## BiSF (space group R-3m)
HSE results
calculated band gap: 1.93 eV